DFT results

With r2SCAN meta-GGA, we obtain for CuCdGaS3 in Cm a maximum directional lattice thermal conductivity at 300 K from the Boltzmann transport equation with r2SCAN of 7.25 W m⁻¹ K⁻¹.
With r2SCAN+rVV10, we obtain for Ba2Cu6P3 in P-6m2 a volume per atom of 17.9 A^3/atom.
With r2SCAN, with independent particles, we obtain for Li2Cu3 in P-1 a film extinction coefficient at 193 nm of 1.28 and a real part of the film's complex refractive index at 193 nm of 0.73.
With r2SCAN meta-GGA, we obtain for B2 ZrCo in Pm-3m (nonmagnetic calculation) a ρ_calc of 7.89 g/cc, an energy of cohesion of 5.31 eV atom⁻¹ and a DOS(EF) of 1.165 per eV per atom. Experimentally, ZrCo (Pm-3m) has a density of 7.7 g/cm³.
With r2SCAN, from the optical spectrum, we obtain for Sc2N in I4_1/amd a free-carrier plasma energy of 2.34 eV.
Calculations on Ti2Ge in P-62m with r2SCAN meta-GGA yield a modulus of elasticity in shear of 81 GPa and an E of 205 GPa.
Calculations on GeAs2S6 in R3 with HSE06 with spin-orbit coupling where it matters, at 300 K yield a hole density-of-states effective mass (HSE06) of 5.39 m_0.
With Boltzmann equation in r2SCAN, we obtain for SrTa2O6 in Pnma a proportion of κL due to wave-like phonon tunnelling at 300 K (Boltzmann equation, r2SCAN) of 10.85 % and an average frequency-normalised phonon broadening at 300 K at the r2SCAN level of 2.0 %.
Calculations on the (201) surface plane of La2InGe2 in P4/mbm with r2SCAN+rVV10 yield a γ_surf of 1.02 J/m2.
Calculations on orthorhombic perovskite LaGaO3 with r2SCAN meta-GGA yield a ρ_calc of 7.21 g/cc, an E_hull (compound itself excluded from the hull) of -16 meV/atom and an energy of cohesion of 6.02 eV atom⁻¹. Measurements on LaGaO3 (Pnma) find a density of 7.208 g/cm³ (perovskite, from unit-cell volume).
Calculations on the (010) surface plane of mullite-type Bi2Al4O9 with r2SCAN meta-GGA yield a γ_surf of 0.86 J/m2.
With Boltzmann equation in r2SCAN+rVV10, we obtain for Cd5Se4S in I-4 (temperature: 300) an orientation-averaged phonon thermal conductivity at 300 K from r²SCAN Boltzmann transport calculations of 5.88 W m⁻¹ K⁻¹, a lowest principal lattice thermal conductivity at 300 K from the phonon Boltzmann equation with r2SCAN force constants of 5.32 W m⁻¹ K⁻¹, a κL anisotropy (max/min) at 300 K from the r²SCAN phonon BTE of 1.16, a r2SCAN+vdW average phonon linewidth-to-frequency ratio at 300 K of 2.4 % and a proportion of κL due to wave-like phonon tunnelling at 300 K (Boltzmann equation, r2SCAN) of 2.24 %.
Calculations on the (111) surface plane of K5ThF9 in Cmc2_1 with r2SCAN+rVV10 yield a γ_surf of 0.43 J/m2.
With HSE06 hybrid DFT, we obtain for scheelite-type HfGeO4 an enthalpy of formation of -2.68 eV atom⁻¹.
With r2SCAN+rVV10, we obtain for the (103) surface plane of FeCo3Al2 in P4/mmm a WF of 4.96 eV.
With r2SCAN meta-GGA, we obtain for PaCu4Al2 in I4/mmm a total magnetic moment per atom of 0.00 Bohr magnetons per atom.
With r2SCAN meta-GGA, we obtain for the (110) surface plane of RbLaS4 in P4/nbm a valence band maximum below the vacuum level of 5.69 eV.
Calculations on ZnGaPS in R3m with optB86b-vdW yield an enthalpy of formation of -0.61 eV atom⁻¹.
With DD-r2SCANH with spin-orbit coupling, we obtain for PbAl4O7 in Pmn21 a DD-r²SCANH direct–fundamental gap difference Eg,dir − Eg of 0.51 eV.
Calculations on NiGaMo2O8 in P1 with r2SCAN+U yield a theoretical smallest direct gap of 1.20 eV.
With r2SCAN meta-GGA, we obtain for CaPtGe2 in Immm a volume per atom of 19.7 A^3/atom.
Calculations on Ba2Ge5Si3O18 in P-6 with r2SCAN with the gap of HSE06, with independent particles yield a film extinction coefficient at 193 nm of 0.07 and a real part of the film's complex refractive index at 193 nm of 1.99.
Calculations on Rb2FeF4 in I4/mmm with HSE06 with independent particles yield a constringence from HSE06 hybrid-functional bands of 85.7, a HSE06 high-frequency dielectric constant in the independent-particle approximation of 2.12 and an optical absorption coefficient at 193 nm (HSE06 bands) of 0.63 per μm.
Calculations on MgZr3Co8 in R3m with r2SCAN meta-GGA yield a ρ_calc of 7.78 g/cc, an E_hull (compound itself excluded from the hull) of 16 meV/atom, an energy of cohesion of 4.88 eV atom⁻¹ and a DOS(EF) of 0.99 per eV per atom.